At the HSE level, Co at an interstitial site (Co<sub>i</sub>) in MgZnSe<sub>2</sub> in #115 (alloy with ordered site occupancies) (remark: a lower state may be missing; this method missed its lab check on levels) shows a ZPL energy for electron capture by the +2 charge state of 1.91 eV, an E<sub>rel</sub> (e⁻ capture at q = +2) of 0.40 eV, a mean phonon energy ħω for electron capture at q = +2 of 29 meV, a Huang–Rhys factor (lower bound) for electron capture in the +2 charge state of 13.7, a classical ΔE<sub>b</sub> for nonradiative electron capture at charge +2 of 1.45 eV and a luminescence band maximum for radiative capture of an electron by the defect with charge +2 of 1.51 eV. At the PBEsol on rescaled r2SCAN geometries level, the Cl-S complex formed by replacing two Mo atoms with one Cl and one S in Mo (molybdenum) in #229 (108-site cell, d = 3.09 Å (sites 3.15 Å apart), no host neighbours in common) (remark: the same calculation in r2SCAN missed its lab check on indium's pairs in Cu and Ag) shows a binding energy of the complex (positive if association is favoured) of 0.525 eV. According to HISS, a single arsenic vacancy near the interface of fully strained In<sub>0.5</sub>Ga<sub>0.5</sub>As on (001)-oriented InP (6.6 Å into the In0.5Ga0.5As from interface 1, at a site bonded to 2 Ga + 2 In, Fermi level at the VBM of In0.5Ga0.5As, against grey As) (remark: one site in one model; not checked against measurements) has a ΔE<sub>f</sub>, charge state +3 of 2.51 eV, a ΔE<sub>f</sub>, charge state +2 of 2.72 eV, a ΔE<sub>f</sub>, charge state +1 of 2.35 eV, a ΔE<sub>f</sub>, charge state 0 of 3.35 eV and a ΔE<sub>f</sub>, charge state -2 of 5.72 eV. At the PBEsol on r2SCAN+rVV10 geometries level, a shorted capacitor of wurtzite Al0.67Sc0.33N (0001) on Ti-ended TiN(111) and under W(110) (8 cation planes thick, ordered alloy with zigzag chains of the rarer cation, rock-salt TiN and bcc W strained to fit the film, abrupt single-domain model, polarized toward the top interface) (remark: the same calculation in HSE06 missed its lab check; the bottom electrode is strained by up to 5.6%) shows an E<sub>C</sub> − E<sub>F</sub> at the interface that the polarisation points away from of 0.52 eV, an E<sub>C</sub> − E<sub>F</sub> at the interface that the polarisation points towards of 1.24 eV, a Φ<sub>p</sub> (P pointing away from the interface) of 2.36 eV and a hole barrier Φ<sub>h</sub> at the interface with positive bound polarization charge of 1.64 eV. According to LAK on r2SCAN geometries, an In atom (neighbours O at 2.09, 2.15, 2.17, 2.18, 2.20 and 2.30 Å; nearest metal In at 3.04 Å; 4.76 Å from the defect) at an O vacancy (charge +1; the missing O was bonded to 3 Ga; nearest metals Ga at 1.6 Å, Ga at 1.8 Å, Ga at 2.1 Å, In at 3.1 Å and Ga at 3.6 Å) in amorphous In-Ga oxide (In:Ga = 1:2) (remark: not checked against measurements; a learned potential made the glass; it may ionize in a larger cell; the isotropic part lacks core polarization; this form is never the stable one in HSE06) has a Fermi contact term for ¹¹⁵In of 84.0 MHz, a smallest-magnitude principal value of the ¹¹⁵In hyperfine tensor of 82.0 MHz, an A<sub>mid</sub>(¹¹⁵In) (hyperfine principal value of intermediate magnitude) of 83.0 MHz and an A<sub>max</sub>(¹¹⁵In) (hyperfine principal value of largest magnitude) of 87.0 MHz. According to rev-vdW-DF2, Ni(PF3)2 adsorbed on Al-terminated NiAl(100) (remark: this method missed its lab check) has a formation energy ΔE<sub>f</sub> with respect to solid nickel and gaseous HF, PH<sub>3</sub> and H<sub>2</sub> of -5.97 eV. According to HSE, Al on Hf's site next to F on O's site in HfO2 in Pca21 (charge -1, spin 1/2, on the O site with 3 Hf at a mean 2.10 Å, about C1 symmetry, nucleus: Hf with 7 O at 2.04 to 2.27 Å, 5.94 Å from the atom with the most spin) (remark: hardly checked against measurements for such a metal; this charge is never the stable one; the electron may be partly the host's own; the orbital term is left out, and may be large; the isotropic part lacks core polarization) has a ¹⁷⁷Hf isotropic hyperfine parameter a<sub>iso</sub> of 13.8 MHz and a dipolar ¹⁷⁷Hf hyperfine coupling constant T (A∥ = a<sub>iso</sub> + 2T) of 0.38 MHz. According to GGA-PBEsol, tetragonal (P42/nmc) Hf<sub>0.75</sub>Zr<sub>0.25</sub>O<sub>2</sub>:Ba with Ba at a cation-site fraction of 6.25% and compensating V_O at an O-site fraction of 3.12% (fully relaxed Hf<sub>23</sub>Zr<sub>7</sub>Ba<sub>2</sub>O<sub>62</sub> supercell, one special quasi-random structure) (remark: not checked against measurements; the tetragonal cell is distorted, and is tetragonal only on average) has a smallest pseudocubic lattice constant of 5.102 Å, a second-longest pseudocubic lattice parameter of 5.121 Å and a longest pseudocubic lattice parameter of 5.190 Å. At the r2SCAN with semicore states level, an O atom (bonded to 2 In, 1 Ga and 1 Zn at 1.85 to 2.52 Å) in amorphous In-Ga-Zn-O (In:Ga:Zn = 2:1:3) (quenched sample no. 3, free of defects) (remark: such values missed their lab check; a learned potential made the glass) shows a C_Q(¹⁷O) of -3.68 MHz. At the HSE06 ΔSCF on r2SCAN geometries level, an In atom (with a share of the trapped electrons; neighbours O at 2.16, 2.26, 2.27, 2.29 and 2.29 Å; nearest metal Zn at 3.13 Å; 1.96 Å from the defect) at an O vacancy (charge 0; the missing O was bonded to 3 In; nearest metals In at 2.0 Å, In at 2.3 Å, In at 2.6 Å, Zn at 3.2 Å and Zn at 3.3 Å) in a-InZnO (In:Zn = 1:1) (remark: not checked against measurements; a learned potential made the glass; it may ionize in a larger cell) shows a ΔE<sub>B</sub>(In 3d) with respect to the pristine-film In average of -0.73 eV. At the optB88-vdW//rev-vdW-DF2 level, the reaction Ta(CH3O)3(NH)* + H* → Ta(CH3O)2(NH)* + CH3OH* on N-terminated ε-TaN(10-11) (remark: the same calculation in rev-vdW-DF2 missed its lab check; a lower path, on which other bonds change too, may exist; only an estimate, as no saddle converged) shows a barrier height from the separately adsorbed reactants of 2.25 eV. At the LAK on r2SCAN geometries level, a Ga atom (bonded to 4 O; 3.70 Å from the defect) at an O vacancy holding one H (charge +1; as H on metal; the missing O was bonded to 3 Ga; nearest metals Ga at 1.7 Å, Ga at 2.0 Å, Ga at 2.3 Å, Ga at 3.3 Å and In at 3.5 Å) in a-InGaO (In:Ga = 1:1) (remark: such values missed their lab check; a learned potential made the glass) shows a ⁷¹Ga C_Q of 16.3 MHz.